Simulation summary

Q: What does DD-PBE0 on HSE06 geometries give for an Ag atom occupying a Hf lattice site in monoclinic HfO2 (charge +2, spin 1/2, about C1 symmetry, nucleus: O with 1 Ag at 2.02 Å and 2 Hf at 2.16 to 2.22 Å, 2.63 Å from the atom with the most spin)?
A: The isotropic ¹⁷O HFCC is -7.15 MHz, the A_dip(¹⁷O) (A∥ = A_iso + 2A_dip) is -7.35 MHz, the quadrupolar coupling constant χ of oxygen-17 is -11.5 MHz and the local spin population from Voronoi analysis is 0.042 electrons.

Q: What does DD-PBE0 on HSE06 geometries give for an In–Ca defect pair (In_Ga–Ca_Ga) in β-Ga2O3 (No. 12) (charge +1, spin 1, on the Ga site with 6 O at a mean 2.00 Å and the Ga site with 6 O at a mean 2.00 Å, about C1 symmetry, nucleus: O with 2 Ga at 1.90 to 2.07 Å and 1 Ca at 2.31 Å, 3.67 Å from the atom with the most spin)?
A: The isotropic ¹⁷O HFCC is -28.1 MHz, the A_dip(¹⁷O) (A∥ = A_iso + 2A_dip) is -63.6 MHz, the quadrupolar coupling constant χ of oxygen-17 is -14.3 MHz and the local spin population from Voronoi analysis is 0.859 electrons.

Task: estimate the r2SCAN on HSE06 geometries result for a F–F defect pair (F_i–F_O) in baddeleyite (ZrO2) (charge -1, spin 1/2, on the O site with 3 Zr at a mean 2.09 Å, about C1 symmetry, nucleus: O with 4 Zr at 2.17 to 2.30 Å, 2.19 Å from the atom with the most spin) (remark: in a test radical the isotropic part was over 25% off the all-electron value).
Answer: isotropic ¹⁷O HFCC -1.17 MHz and A_dip(¹⁷O) (A∥ = A_iso + 2A_dip) -3.95 MHz

Task: estimate the HSE06 result for N on O's site next to interstitial Cu in alpha-Al2O3 (R-3c) (charge +3, spin 3/2, about C1 symmetry, nucleus: O with 4 Al at 1.90 to 2.09 Å and 1 Cu at 1.98 Å, 3.9 Å from the atom with the most spin).
Answer: isotropic ¹⁷O HFCC -7.93 MHz, A_dip(¹⁷O) (A∥ = A_iso + 2A_dip) -5.36 MHz, quadrupolar coupling constant χ of oxygen-17 2.35 MHz, η_Q 0.64, local spin population from Voronoi analysis 0.079 electrons and s-orbital spin population in the atom's PAW sphere 0.003 electrons

Task: estimate the r2SCAN on HSE06 geometries result for a Ni atom occupying an Y lattice site in cubic Y2O3 (charge -2, spin 1/2, on the Y site with 6 O at a mean 2.28 Å, about C1 symmetry, nucleus: O with 3 Y at 2.16 to 2.22 Å, 2.95 Å from the atom with the most spin) (remark: in a test radical the isotropic part was over 25% off the all-electron value).
Answer: isotropic ¹⁷O HFCC -6.27 MHz and A_dip(¹⁷O) (A∥ = A_iso + 2A_dip) -2.52 MHz

Q: What does DD-PBE0 on HSE06 geometries give for a Ta–Ga defect pair (Ta_Hf–Ga_Hf) in ZrHfO4 (No. 7) (polar orthorhombic phase, Hf and Zr in alternate (001) planes, charge +1, spin 1/2, about C1 symmetry, nucleus: O with 2 Zr at 2.04 to 2.15 Å and 1 Hf at 2.14 Å, 2.83 Å from the atom with the most spin) (remark: a lower, rearranged state exists)?
A: The isotropic ¹⁷O HFCC is -3.15 MHz, the A_dip(¹⁷O) (A∥ = A_iso + 2A_dip) is -2.92 MHz, the quadrupolar coupling constant χ of oxygen-17 is 2.09 MHz and the local spin population from Voronoi analysis is 0.014 electrons.

Task: estimate the DD-PBE0 on HSE06 geometries result for a Rh atom occupying a Ti lattice site in antiferrodistortive TiSrO3 (charge +1, spin 1, about C1 symmetry, nucleus: O with 1 Rh at 1.86 Å, 1 Ti at 2.16 Å and 2 Sr at 2.69 Å, 1.86 Å from the atom with the most spin) (remark: some of the distortion may be the host's own).
Answer: isotropic ¹⁷O HFCC -9.87 MHz, A_dip(¹⁷O) (A∥ = A_iso + 2A_dip) 13.6 MHz, quadrupolar coupling constant χ of oxygen-17 -3.57 MHz and local spin population from Voronoi analysis 0.332 electrons

Q: What does DD-PBE0 on HSE06 geometries give for a N–Ge defect pair (N_O–Ge_La) in hexagonal La2O3 (charge +3, spin 1/2, on the O site with 4 La at a mean 2.39 Å, about C1 symmetry, nucleus: O with 5 La at 2.42 to 2.99 Å, 3.08 Å from the atom with the most spin)?
A: The isotropic ¹⁷O HFCC is -6.29 MHz, the A_dip(¹⁷O) (A∥ = A_iso + 2A_dip) is -4.60 MHz, the quadrupolar coupling constant χ of oxygen-17 is 0.96 MHz and the local spin population from Voronoi analysis is 0.027 electrons.

Q: What does PBEsol on HSE06 geometries give for an Y atom occupying a Ge lattice site in α-quartz GeO2 (charge +2, spin 3/2, about C1 symmetry, nucleus: O with 1 Ge at 1.83 Å and 1 Y at 2.27 Å, 2.92 Å from the atom with the most spin) (remark: a lower, rearranged state exists; a state with opposed spins is lower; the ground state is unsure)?
A: The isotropic ¹⁷O HFCC is -7.49 MHz, the A_dip(¹⁷O) (A∥ = A_iso + 2A_dip) is -30.2 MHz, the quadrupolar coupling constant χ of oxygen-17 is -8.73 MHz and the local spin population from Voronoi analysis is 0.622 electrons.

Task: estimate the PBEsol on HSE06 geometries result for a P–N defect pair (P_Si–N_O) in zircon-type ZrSiO4 (charge -1, spin 1/2, about C1 symmetry, nucleus: O with 1 Si at 1.61 Å and 2 Zr at 2.19 to 2.21 Å, 2.21 Å from the atom with the most spin) (remark: this charge is never the stable one).
Answer: isotropic ¹⁷O HFCC 5.13 MHz, A_dip(¹⁷O) (A∥ = A_iso + 2A_dip) -0.63 MHz and local spin population from Voronoi analysis 0.024 electrons

Task: estimate the PBEsol on HSE06 geometries result for a Zn–N defect pair (Zn_In–N_O) in cubic In2O3 (charge -1, spin 1/2, on the In site with 6 O at a mean 2.19 Å, about C1 symmetry, nucleus: O with 1 Zn at 2.07 Å and 3 In at 2.18 to 2.24 Å, 2.92 Å from the atom with the most spin).
Answer: isotropic ¹⁷O HFCC -9.43 MHz, A_dip(¹⁷O) (A∥ = A_iso + 2A_dip) -6.51 MHz, quadrupolar coupling constant χ of oxygen-17 1.79 MHz and local spin population from Voronoi analysis 0.037 electrons

Q: What does r2SCAN on HSE06 geometries give for Sn on Si's site next to interstitial Li in alpha-quartz SiO2 (P3221) (charge 0, spin 1/2, about C1 symmetry, nucleus: O with 1 Si at 1.60 Å, 1 Li at 1.86 Å and 1 Sn at 2.07 Å, 2.07 Å from the atom with the most spin) (remark: in a test radical the isotropic part was over 25% off the all-electron value)?
A: The isotropic ¹⁷O HFCC is -9.82 MHz and the A_dip(¹⁷O) (A∥ = A_iso + 2A_dip) is -1.29 MHz.